First-principles data

We ran HSEsol+SOC on the (11-20) surface of PdAuIn (space group R-3m) (4.4 Å film) and found that its near-Fermi-level density of states (DOS, window half-width ≈ 0.2 eV) is 0.455 states/eV per atom.

When Li2HfZr3N6 (space group #8) is calculated with DFT (r2SCAN), the mean Hf–neighbor distance (6 nearest neighbors) is 2.220 Å and the mean Zr–neighbor distance (6 nearest neighbors) is 2.242 Å.

We ran HSE03 on Hf2Ti2CrN4 (space group Cm) and found that its net spin moment is 0.16 μ_B/atom.

When a Fe_Cu center (next to 7 Cu, 2 Ni and 3 Zn) in NiCu7Zn4 (space group #2) (site fraction 1/14) is calculated with r²SCAN+rVV10 (remark: doubtful: it includes the strain energy of another functional's geometry), the energy of substitution is 0.43 eV.

When TiP2O6F2 (space group #164) is calculated with mTASK, the calculated lowest direct bandgap is 3.617 eV.

We ran HSE06+D3 on a two-dimensional crystal of Bi2Sb2STe5 (space group #10) (1-layer) and found that its calculated energy gap is 1.08 eV.

We ran HISS on a neutral Se vacancy (3-fold site) in a sheet of Bi2SSe2 (35-atom cell) and found that its calculated width of the largest electronic gap close to EF is 1.074 eV and its calculated HOMO-LUMO gap is 1.074 eV.

We ran rev-vdW-DF2 on an Ir_Sn⁰ center (site 2 of 3) in Sr2Ir3AgSn4 (space group #115) (30-atom host supercell, chemical potentials taken from the elemental phases) (remark: doubtful: it includes the strain energy of another functional's geometry) and found that its E_f is 1.14 eV.